{"compound": "CaFeO₂", "space_group": "P4/mmm", "method": "PET-OMat-S (machine-learned potential)", "alloy formation enthalpy from the Fm-3m parent compounds CaO and FeO [meV atom⁻¹]": 67.26}